According to RPBE//rev-vdW-DF2, the reaction CH2C(O)CHC(O)O* + O* → CHC(O)CHC(O)O* + OH* on Rh(100) (remark: not checked against measurements) has a reaction energy for separately adsorbed reactants and products of 0.10 eV.

At the rev-vdW-DF2//r2SCAN+rVV10 level, the etch step *Zr + *OH + HI(g) → *Zr-I + H2O(g) (HI turning OH into H2O) on hydroxylated monoclinic ZrO2(-111) slab with 2.3 terminal OH, 2.3 bridging OH and 2.3 H2O per nm² of surface (1.33 nm² supercell) (remark: not checked against measurements) shows a net energy change from isolated reactants to isolated products of -0.47 eV, an E(adsorbed products) − E(separated reactants) of -1.52 eV and a desorption energy E_des of the volatile product of 1.05 eV.

At the HSE06-D3(BJ)//r2SCAN+rVV10 level, the reaction GeCl3* → GeCl2* + Cl* (decomposition of an adsorbed fragment; the group's Cl moves to a surface Si atom that is two bonds from its site, and its Ge atom bonds to a surface Si atom that is two bonds from its site) at the two atoms of one dimer (Si-GeCl3 and Si-Cl) on otherwise adsorbate-free Si(001)-(2×1) (surface cell area 2.36 nm²) (remark: not checked against measurements; the path was followed in a higher electronic state; the surface rearranged as it relaxed) shows a ΔrE of -1.01 eV.

At the RPBE//rev-vdW-DF2 level, the reaction CH* → C* + H* on Ni-terminated δ-Ni2Si(100) (axes b < a < c) precovered with 13.4 Si per nm² (1.05 nm² surface supercell) (remark: not checked against measurements; the surface itself rearranges) shows a reaction energy for separately adsorbed reactants and products of 0.54 eV.

At the RPBE//r2SCAN+rVV10 level, the reaction O-H* + Zr(NMe2)4 → O-Zr(NMe2)3* + HNMe2 (first ligand exchange) on amorphous SiO2 with 4.1 OH per nm² (1.45 nm² cell) (remark: not checked against measurements; one patch of a glass that a learned potential made; other bonds change too) shows a net energy change from isolated reactants to isolated products of -0.30 eV, a ΔE_rxn from separated reactants to products still adsorbed on the surface of -0.40 eV and a volatile by-product desorption energy of 0.10 eV.

At the PBE0-D3(BJ) on r2SCAN+rVV10 geometries level, the reaction Ge-Ge + NH3 → Ge-NH2 + H-Ge of one molecule with one Ge-Ge bond in vitreous GeSe (typical single bond, r = 2.6 Å, attacked Ge (3 Se, 1 Ge), leaving Ge (2 Se, 1 Ge, at 94° and 103° to the bond)) (remark: the same calculation in r2SCAN+rVV10 missed its lab check on reaction energies; a learned potential made the glass; the attacked bond doesn't fully break) shows a reaction energy relative to the gas-phase molecule and the pristine glass (negative = exothermic) of 1.60 eV.

According to optB88-vdW//rev-vdW-DF2, the dissociation step AlH(N(CH3)3)(ad) → AlH(ad) + N(CH3)3(ad) on the Al-terminated Ni2Al3(10-11) slab (remark: this method puts whole depositions too far uphill) has a reaction energy for separately adsorbed reactants and products of -0.18 eV.

At the rev-vdW-DF2 level, the fragmentation of Ni(CH3N(CH2)CH2CH2N(CH3)CH3)Cl2 into NiCl2 and CH3N(CH2)CH2CH2N(CH3)CH3 (all adsorbed) on the aluminum-terminated (100) facet of NiAl (remark: this method puts whole depositions too far uphill) shows a reaction energy for separately adsorbed reactants and products of 0.18 eV.

At the HSE06-D3(BJ)//r2SCAN+rVV10 level, the reaction Cl* + H* → HCl(g) (recombinative desorption) at two bonded surface atoms (In-Cl and P-H) on otherwise clean InP(111)A-2×2 (1.80 nm² cell) (remark: not checked against measurements) shows a reaction energy with products at infinite separation of 1.48 eV, a reaction energy with products still adsorbed of 1.08 eV and an energy of desorption of the gaseous product of 0.40 eV.

According to optB88-vdW//rev-vdW-DF2, Al(C2H5)Cl2* dissociating to AlCl2* + C2H5* on Al/Cu-terminated θ-CuAl2 (101) (remark: this method puts whole depositions too far uphill) has a reaction energy for separately adsorbed reactants and products of 0.23 eV.

According to r2SCAN+rVV10//rev-vdW-DF2, the reaction SiH2N(C(CH3)(NCH3))(CH3)* → Me-amd* + SiH2* on Ni/Si-terminated NiSi(010) (axes b < a < c) (Me-amd: N,N'-dimethylacetamidinate) (remark: not checked against measurements) has a reaction energy for separately adsorbed reactants and products of -0.83 eV.

At the rev-vdW-DF2//r2SCAN+rVV10 level, the reaction Si3H8(g) → Si2H5* + SiH3* (dissociative adsorption) at the two atoms of one dimer (bare Ge and bare Ge) on otherwise Cl-covered Ge(001)-2×1 (2.56 nm² cell) (remark: not checked against measurements; one fragment hasn't reached its own site; other bonds change too) shows an E_rxn (product vs. separated reactants) of -0.56 eV.

According to rev-vdW-DF2//r2SCAN+rVV10, the etch step (*F)(*PF)GaF2 → the surface without it + GaF3(g) (GaF3 leaving; once the site has reacted with 3 F2) on bare (110) facet of GaP (surface unit cell of 1.25 nm²) (remark: not checked against measurements; it's only for a move to another site) has a ΔE_rxn (to adsorbed products) of -0.05 eV.

According to r2SCAN on r2SCAN+rVV10 geometries, the reaction Sn-O + HBr → Sn-Br + H-O of one molecule with one Sn-O bond in amorphous SnO2 (at one 2.06 Å bond picked as typical, with the attacked Sn bonded to 5 O, and the leaving O to 3 Sn at angles of 119° and 131° to the bond) (remark: the same calculation in r2SCAN+rVV10 missed its lab check on reaction energies; a learned potential made the glass; other bonds change too; the search is unsure in glasses with a metal; the molecule falls apart with no barrier) has a reaction energy relative to the gas-phase molecule and the pristine glass (negative = exothermic) of 3.32 eV.

According to r2SCAN+rVV10//rev-vdW-DF2, the reaction cyclo[C(CH3)(Si)CHCHCHCH]* → (MeCp)* + Si* on Si-terminated ZrSi2(021) (axes c < a < b) (remark: not checked against measurements) has a reaction energy for separately adsorbed reactants and products of -0.36 eV.

According to RPBE//r2SCAN+rVV10, the etch step (*Si)SiCl3 + *Ge-Cl → *Si-*Ge + SiCl4(g), where the two that stay were already bonded before the step (SiCl4 leaving, with a neighbour's Cl; once the site has reacted with 2 HCl) on Si0.5Ge0.5(100)-(2×1), with one Cl on each dimer atom (at the Si that starts bonded to Cl at 2.04, Cl at 2.04, Cl at 2.04 and Si at 2.38 Å, whose 2.38 Å bond breaks, 1.22 nm² cell) (remark: not checked against measurements; includes the strain of a crowded layer; may include the relief of strain in an etched pit; one random arrangement of the alloy) has a ΔE_rxn to the adsorbed (pre-desorption) products of -0.55 eV.